formula & case & functional & remark & ⁹¹Zr quadrupole coupling constant C_Q [MHz] & electric field gradient asymmetry parameter \\
\hline
baddeleyite (zirconium oxide) & substitutional Mg impurity at the Zr site complexed with a substitutional C impurity at the O site, charge 0, spin 1, on the O site with 3 Zr at a mean 2.09 Å, about C1 symmetry, nucleus: Zr with 6 O at 2.04 to 2.32 Å and 1 C at 2.52 Å, 2.52 Å from the atom with the most spin & HSE06 & the sign means little, as η is near 1 & -45.1 & 0.98 \\